CaCu5-type LaCu5 [P6/mmm] by DFT-PBE -> formation energy -0.14 eV/atom; vs experiment: formation enthalpy -75.7 kJ/mol (298 K)
rock-salt BaSe by B3PW91 -> calculated band gap 3.23 eV; vs experiment: band gap 3.42 eV (NaCl structure, 2 K, indirect, X-Gamma)
Ga2ScInN4 [R-3m] by DFT-PBEsol -> mean electron effective mass 0.30 m_e
α-Sn [Fd-3m], under uniaxial strain of -1.6% in the [110] direction by DFT-PBEsol -> density of states within about 0.2 eV of the Fermi level 0.067 states/eV per atom, shear modulus (Hill average) 22.05 GPa, Young's modulus (Hill average) 56.68 GPa, energy relative to the unstrained cell 1.509 meV/atom, uniaxial stress, positive in tension -0.989 GPa, Poisson's ratio (Hill average) 0.285; vs experiment: unstrained Sn (I41/amd): Young's modulus 55 GPa (298 K), Poisson's ratio 0.33 (293 K, annealed); unstrained Sn (tetragonal, I41/amd): shear modulus 18.4 GPa